Computed values

We ran DFT (r2SCAN) on a neutral missing nitrogen atom (VN) (site 2 of 6) in W5MoN6 in P3m1, #156 (48-atom cell) and found that its mean outward displacement of first-shell atoms from the defect site is -0.109 Å and its largest atomic shift in the host crystal is 0.128 Å.

We ran hybrid DFT (HSE06) on a neutral missing silicon atom (VSi) (site 4 of 5) in GeSi5 in P63mc, #186 (48-atom cell) (remark: doubtful: the cell, or its vacuum, may be too small for this result) and found that its mean outward displacement of first-shell atoms from the defect site is 0.190 Å and its largest atomic shift in the host crystal is 0.847 Å.

When a neutral missing copper atom (VCu) (site 2 of 7) in Cu14ZnGe in Amm2, #38 (48-atom cell) is calculated with DFT (r2SCAN), the mean outward displacement of first-shell atoms from the defect site is -0.025 Å and the largest atomic shift in the host crystal is 0.043 Å.

When neutral antisite ruthenium on the cobalt sublattice (RuCo) in MgRuCoSi in F-43m, #216 (32-atom cell) is calculated with DFT (r2SCAN), the mean outward displacement of first-shell atoms from the defect site is 0.014 Å and the largest atomic shift in the host crystal is 0.030 Å.

When a neutral missing sulfur atom (VS) (site 1 of 7) in CdZn7S7Se in Pm, #6 (32-atom cell) is calculated with hybrid DFT (HSE06), the mean outward displacement of first-shell atoms from the defect site is -0.162 Å and the largest atomic shift in the host crystal is 0.623 Å.

When a neutral missing lanthanum atom (VLa) in LaZrGe in I4/mmm, #139 (30-atom cell) is calculated with DFT (r2SCAN), the mean outward displacement of first-shell atoms from the defect site is -0.010 Å and the largest atomic shift in the host crystal is 0.108 Å.

When neutral antisite antimony on the aluminum sublattice (SbAl) in Ga3AlP3Sb in Amm2, #38 (32-atom cell) is calculated with DFT (r2SCAN), the mean outward displacement of first-shell atoms from the defect site is 0.220 Å and the largest atomic shift in the host crystal is 0.340 Å.

When a neutral Fr vacancy (next to 6 Br) in Fr4ClBr3 in Pm-3m (32-atom cell) is calculated with DFT (r2SCAN), the mean outward displacement of first-shell atoms from the defect site is 0.139 Å and the largest atomic shift in the host crystal is 0.139 Å.